Simulation summary

PET-OMAD-S (machine-learned potential) predicts that In2GaN3 (Imm2) has a lowest zone-center optical phonon frequency (negative if imaginary) of 101.1 1/cm.

PET-OMat-S (machine-learned potential) predicts that AgAuSn8 (C222) has a lowest zone-center optical phonon frequency (negative if imaginary) of 20.74 1/cm.

MACE-MPA-0 (machine-learned potential) predicts that Ga3NSb2 (Imm2) has a lowest zone-center optical phonon frequency (negative if imaginary) of 50.79 1/cm.

r2SCAN meta-GGA predicts that beta-PtO2 (Pnnm) (-1.2% biaxial strain in the (001) plane) has a lowest zone-center optical phonon frequency (negative if imaginary) of 178.9 1/cm.

MACE-MPA-0+D3(BJ) (machine-learned potential) predicts that 1T-tin(IV) selenide (-1.5% (0001) biaxial strain) has a lowest zone-center optical phonon frequency (negative if imaginary) of 118.4 1/cm.

SevenNet-0 (machine-learned potential) predicts that KVOS (Pmm2) (remark: doubtful: it relaxed to a cell whose proportions differ from the given one's by over 8%) has a lowest zone-center optical phonon frequency (negative if imaginary) of 96.85 1/cm.

SevenNet-0 (machine-learned potential) predicts that a nanosheet of carbon (ε_biax = -1.2% in plane) has a lowest zone-center optical phonon frequency (negative if imaginary) of 848.2 1/cm.

MACE-MPA-0 (machine-learned potential) gives Ta2Nb4C3 (C2/m) (C2/m-ordered, unlike-pair fraction 50%) a lowest zone-center optical phonon frequency (negative if imaginary) of 113.6 1/cm.

DFT-LDA gives ZrPtSi (F-43m) (-1% (001) biaxial strain) a lowest zone-center optical phonon frequency (negative if imaginary) of 220.7 1/cm.

PET-MAD-S 1.6 (machine-learned potential) predicts that zinc germanium nitride (R3m) (at p = 15 GPa) has a lowest zone-center optical phonon frequency (negative if imaginary) of 128.0 1/cm.

PET-OMat-S (machine-learned potential) gives TlGa2P3 (I-4m2) a lowest zone-center optical phonon frequency (negative if imaginary) of 50.09 1/cm.

MACE-MPA-0 (machine-learned potential) gives Co3NiFe4 (Im-3m) a lowest zone-center optical phonon frequency (negative if imaginary) of 116.4 1/cm.

DFT (PBEsol) gives cubic magnesium stannide a lowest zone-center optical phonon frequency (negative if imaginary) of 190.6 1/cm.

GFN1-xTB (tight binding) gives GeSn2 (I-4m2) a lowest zone-center optical phonon frequency (negative if imaginary) of 24.21 1/cm.

PET-OMat-S (machine-learned potential) predicts that Ba2Pd4PSi3 (P4mm) has a lowest zone-center optical phonon frequency (negative if imaginary) of 70.70 1/cm.

DFT (PBE) predicts that 2H-silicon carbide (+1.5% (0001) biaxial strain) has a lowest zone-center optical phonon frequency (negative if imaginary) of 257.4 1/cm.

DFT (PBEsol) gives SrCaTi2O6 (I-42m) (-1.2% (001) biaxial strain) a lowest zone-center optical phonon frequency (negative if imaginary) of -43.79 1/cm, a ⟨ε∞⟩ of 6.306, a zero-frequency electronic refractive index (directional average) of 2.511 and a refractive index difference ne − no of -0.007.

PW91 predicts that α-germanium monotelluride has a lowest zone-center optical phonon frequency (negative if imaginary) of 91.28 1/cm.

SevenNet-0 (machine-learned potential) gives BaLa2Cu2O6 (I4/mmm) a lowest zone-center optical phonon frequency (negative if imaginary) of -40.54 1/cm.

r2SCAN meta-GGA predicts that Ge5Si (Imm2) has a lowest zone-center optical phonon frequency (negative if imaginary) of 78.05 1/cm.

PBE+D3(BJ) gives Mg2ZnCl6 (C2/m) (+2% biaxial strain in (100), no Poisson relaxation) a lowest zone-center optical phonon frequency (negative if imaginary) of 78.77 1/cm, a ⟨ε∞⟩ of 3.017 and a zero-frequency electronic refractive index (directional average) of 1.737.

PET-OMAD-S (machine-learned potential) gives PdSn (P6_3/mmc) a lowest zone-center optical phonon frequency (negative if imaginary) of 112.5 1/cm.

PET-OMAD-S (machine-learned potential) gives Re2Ag (Fmmm) a lowest zone-center optical phonon frequency (negative if imaginary) of -61.90 1/cm.

PET-OMat-S (machine-learned potential) predicts that ordered Sn0.2Si0.8C (P3m1) (-3.6% biaxial strain in (0001), no Poisson relaxation) has a lowest zone-center optical phonon frequency (negative if imaginary) of 55.80 1/cm.

DFT (PBEsol) predicts that BaPbTi2O6 (P4mm) has a lowest zone-center optical phonon frequency (negative if imaginary) of 42.12 1/cm, a ⟨ε∞⟩ of 6.706, a zero-frequency electronic refractive index (directional average) of 2.590 and a refractive index difference ne − no of -0.142.

SevenNet-l3i5+D3(BJ) (machine-learned potential) gives TiSiS4 (P-4m2) a lowest zone-center optical phonon frequency (negative if imaginary) of 36.29 1/cm.

optB88-vdW gives Li3NbS4 (P-43m) (+2.25% (001) biaxial strain) a lowest zone-center optical phonon frequency (negative if imaginary) of 97.61 1/cm.

PET-OMat-S (machine-learned potential) predicts that Ag6InSn (Pmm2) has a lowest zone-center optical phonon frequency (negative if imaginary) of 43.50 1/cm.

Stillinger-Weber (force field) predicts that wurtzite CdS (P63mc) (+2% biaxial strain in the (10-10) plane, other dimensions held) has a lowest zone-center optical phonon frequency (negative if imaginary) of 93.79 1/cm.

DFT (PBE) predicts that GeSi2N4 (Imma) (-0.8% biaxial strain in the (001) plane) has a lowest zone-center optical phonon frequency (negative if imaginary) of 165.7 1/cm.

PET-OMAD-S (machine-learned potential) predicts that ZrGa2-type TiAl2 has a lowest zone-center optical phonon frequency (negative if imaginary) of 213.3 1/cm.

MACE-MPA-0 (machine-learned potential) gives BaNi2PbSi (I4mm) a lowest zone-center optical phonon frequency (negative if imaginary) of -34.25 1/cm.